First-principles data

compound, space group, case, method, remark, result, observed
HfSnO4, -, "(010) film, ~7 Å slab cut parallel to {100} of the tetragonal parent structure, with Se occupying the outermost O sites", HSE06@PBE, -, calculated lowest direct bandgap 1.758 eV, -
orthorhombic InS, Pnnm, "(001) surface, 3.9 Å film", PBE+D4, -, electron affinity χ 4.06 eV, -
ordered Si0.5Ge0.5, Imm2, -, vdW-DF-C09, -, calculated maximum gap around the Fermi energy 0.357 eV; calculated HOMO-LUMO gap 0.357 eV, "Si0.5Ge0.5 (alloy, amorphous): optical gap = 1.43 eV (film, hydrogenated a-Si,Ge:H, about 50 at.% Ge, magnetron sputtered, Tauc plot)"
W2MoS6, -, "neutral S vacancy (next to 2 Mo and 1 W) in a sheet, 27-atom cell", GGA-PBEsol, -, ionization energy 5.72 eV, -
wurtzite CdTe, P63mc, "(10-10) surface, 15.9 Å film", GGA-PBE, -, ionization energy 5.25 eV, CdTe (F-43m): ionisation energy = 5.9 eV (photoemission threshold)
Al3P2As, C222, -, GGA-PBEsol, -, lattice parameter a 5.544 Å; length of lattice vector b 16.60 Å; c lattice constant 5.544 Å, -
In2GaAsSb2, Imm2, "(010) face, 19.9-Å-thick slab", r2SCAN+rVV10, doubtful: the gap is so narrow that the bands may be crossed or inverted, calculated band gap 0.11 eV, -
ordered Cd0.5Zn0.5S, P3m1, "(11-20) face, 5.9-Å-thick slab", HSE06@PBE, -, calculated band gap 3.26 eV, -
fcc nickel, -, "(001) face, 8.7-Å-thick slab", PET-OMat-S (machine-learned potential), -, surface formation energy 2.44 J/m², "Ni (Fm-3m): mean surface energy = 1.9 J/m² (solid-vapour, near melting point)"
Sc5N4P, I4/m, -, GGA-PBE, -, lattice parameter a 7.376 Å; c lattice constant 4.754 Å; ρ_calc 4.003 g cm⁻³; average nearest-neighbour interatomic distance 2.204 Å; shortest nearest-neighbor distance 2.163 Å, -
ZnWO4, P2/c, -, rVV10, -, calculated lowest direct bandgap 2.926 eV, -
ScAlN2, P4/mmm, "(110) surface, 12.9 Å film", LDA (VWN), -, calculated lowest direct bandgap 1.116 eV, -
Pt, Fm-3m, "neutral N interstitial, 27-atom cell", AM05, -, DOS within ~0.4 eV of E_F 1.343 states/eV per atom, -
ZnCo2S4, I41/amd, "antimony substitutional on zinc, on 1 of 4 sublattice sites", DFT-LDA, doubtful, cell spin magnetic moment 0.003 μ_B; maximum spin magnetic moment on a single atom 0.000 μ_B, -
AlBCO, P3m1, "sheet, 1L", SevenNet-0 (machine-learned potential), doubtful: it includes the strain energy of another functional's geometry, enthalpy of formation -1.12 eV per atom, -
MgZnO2, Amm2, "neutral H interstitial, under -0.5% of biaxial strain in the (10-10) plane, 32-atom cell, from the pure elements", GGA-PBE, doubtful: it includes the strain energy of another functional's geometry, ΔE_f 2.14 eV, -
ordered Al0.5Ga0.5As, Cm, "(010) face, 9.9-Å-thick slab", GGA-PBE, doubtful: it includes the strain energy of another functional's geometry, surface formation energy 0.56 J/m², -
MnP-type zirconium monotelluride, Pnma, "(100) face, 11.1-Å-thick slab", WC, -, DOS within ~0.2 eV of E_F 0.833 states/eV per atom, -
Na4SeO5, P-1, -, GGA-PBEsol, doubtful: it includes the strain energy of another functional's geometry, enthalpy of formation -1.35 eV per atom, -
zirconium ditelluride (ZrTe2), P-3m1, "sheet, thickness of 3 layers", PBE+D3(BJ), -, cleavage energy 0.60 J/m², -
CsSrGa4H4, P2/m, "neutral carbon interstitial defect, relative to the pure elements, supercell of 40 atoms", GGA-PBEsol, -, ΔE_f 2.00 eV, -
ordered GeTe0.25Se0.75, -, sheet, HSE06@PBE, -, electron affinity χ 3.22 eV, -
ScGaAlN3, Imm2, "(010) surface, 6.5 Å film", GGA-PBEsol, -, average nearest-neighbour interatomic distance 2.073 Å; geometric slab thickness excluding atomic radii 4.405 Å; shortest nearest-neighbor distance 2.031 Å, -
B2 FeRh, Pm-3m, "(110) surface, 10.5 Å film", r2SCAN meta-GGA, doubtful: it includes the strain energy of another functional's geometry, surface formation energy 2.08 J/m², -